Simulation summary

formula; symmetry; system; method; calculated minimum direct band gap [eV]
Li6BiAs (lithium bismuth arsenide); P4/mmm; -; HSE03; 1.034
Ba4HfZr3O12 (barium hafnium zirconium oxide); Im-3m; +2% biaxial strain in the (001) plane; HSE06@PBE; 5.053